ωB97M-V//ωB97X-D3(BJ) run on O loss from Rh(O)H⁺ to give RhH⁺ in the gas phase (remark: not checked against measurements; unsure, as CCSD(T) disagrees) finished: ΔE_diss(0 K) = 2.66 eV
hybrid DFT (HSE06) run on substitutional H on an O site in amorphous indium zinc oxide (In/Zn = 2/1) (remark: a learned potential made the glass; not checked against measurements) finished: standard deviation over vacancy sites of the energy change per H on trapping H from H₂ gas, charge 0 for the empty and +1 for the filled vacancy, Fermi level at the conduction band minimum (CBM) = 0.47 eV, standard deviation over vacancy sites of the energy change per H on trapping H from H₂ gas, charge +2 for the empty and +1 for the filled vacancy, Fermi level at the conduction band minimum (CBM) = 0.50 eV